Simulation summary

## Na4Br3Cl (space group Pm-3m), at 0.5 GPa
rev-vdW-DF2 results
effective mass of electrons: 0.33 m_e